DFT results

Mg3Sc4Cu [P4/mmm], Li substituting for Mg (13-fold site), 1 in 12 | HSE12 | density of electronic states g(E) within roughly 0.4 eV on either side of the Fermi level 0.535 states/eV per atom
D019 Ti3Sn [P6_3/mmc], Ag incorporated on the Sn sublattice (Ag(Sn)), Ag doping level: 16.7% | HISS (remark: doubtful: the average over energy may be far from the value at the Fermi level itself, and can even change the other way) | density of electronic states g(E) within roughly 0.4 eV on either side of the Fermi level 0.607 states/eV per atom
La2Ni4AlP3 [P-4m2] | DFT-LDA | density of electronic states g(E) within roughly 0.4 eV on either side of the Fermi level 0.562 states/eV per atom
CaRh2Si2 [I4/mmm], Ge incorporated on the Si sublattice (Ge(Si)), 1 of 10 replaced | optB86b-vdW | density of electronic states g(E) within roughly 0.4 eV on either side of the Fermi level 0.358 states/eV per atom
MgCuIn4 [I4/mcm], Au incorporated on the Cu sublattice (Au(Cu)), 1 of 4 replaced | SCAN+rVV10 | density of electronic states g(E) within roughly 0.4 eV on either side of the Fermi level 0.276 states/eV per atom
Ta3W3C2N4 [P3m1], Cl substituting for N (site 3 of 4), 1 in 16 | TM | density of electronic states g(E) within roughly 0.4 eV on either side of the Fermi level 0.241 states/eV per atom
Co2HfSi2 [I4/mmm], Li incorporated on the Hf sublattice (Li(Hf)), 1 of 5 replaced | HSE12 | density of electronic states g(E) within roughly 0.4 eV on either side of the Fermi level 0.235 states/eV per atom
Au5Ag4In6 [Cm] | DFT (PBEsol) | density of electronic states g(E) within roughly 0.4 eV on either side of the Fermi level 0.357 states/eV per atom
ZrSnS2Se2 [Cm] | DFT (PBEsol) | density of electronic states g(E) within roughly 0.4 eV on either side of the Fermi level 0.146 states/eV per atom
TaVW4Mo2 [P-4m2] | r2SCAN+SOC | density of electronic states g(E) within roughly 0.4 eV on either side of the Fermi level 0.427 states/eV per atom
BaMg2AuSi [I4mm], Zn incorporated on the Au sublattice (Zn(Au)), 1 of 5 replaced | HSE12s | density of electronic states g(E) within roughly 0.4 eV on either side of the Fermi level 0.363 states/eV per atom
CaPdRuGe2 [I-4m2], neutral native Ge interstitial (Ge(i)), calculated in a cell of 25 atoms | DFT (PBEsol) | density of electronic states g(E) within roughly 0.4 eV on either side of the Fermi level 0.458 states/eV per atom
La2PtCu3Al4 [C222], Pb incorporated on the Al sublattice (Pb(Al)) (site 2 of 3), 1 of 12 replaced | r2SCAN+rVV10 | density of electronic states g(E) within roughly 0.4 eV on either side of the Fermi level 0.571 states/eV per atom
Mn2FeInN [P4/mmm], neutral Fe vacancy (V(Fe)), calculated in a cell of 30 atoms | hybrid DFT (HSE06) | density of electronic states g(E) within roughly 0.4 eV on either side of the Fermi level 0.267 states/eV per atom | spin polarisation near the Fermi level -14.62 % | total spin moment m_s of the cell 58.74 Bohr magnetons | largest local magnetic moment (spin contribution) 3.720 Bohr magnetons
TiRh4Zn2Al [P4/mmm], Hf incorporated on the Ti sublattice (Hf(Ti)), 1 of 4 replaced | DFT (PBEsol) | density of electronic states g(E) within roughly 0.4 eV on either side of the Fermi level 0.254 states/eV per atom
HfMn2Pt9 [P4/mmm], Ag substituting for Pt (site 4 of 4), 5.56% Ag | DFT (r2SCAN) | density of electronic states g(E) within roughly 0.4 eV on either side of the Fermi level 0.599 states/eV per atom | spin polarisation near the Fermi level 19.10 % | total spin moment m_s of the cell 18.56 Bohr magnetons | largest local magnetic moment (spin contribution) 4.207 Bohr magnetons